Computed values

Crystal	Space group	Theory	ΔEf [eV per atom]
Al2 Sb2 Se3 Yb4	R3̄m	r2SCAN	-1.5
Ag1 Ir5 La12 O36	P1̄	r2SCAN	-2.4
Ti3BeGe4Sb2	P4/nmm	r2SCAN	-0.4
Li6 N8 Zn9	Imm2	r2SCAN	-0.3
La3SbTe2	P-3m1	r2SCAN+rVV10	-1.8
Ge11 O32 Si5	P4̄	r2SCAN	-2.1
Cs12LiAg5BiTa5Te20Se4	F222	r2SCAN+rVV10	-0.8
Be1 Hf1 N2	P3m1	r2SCAN	-1.5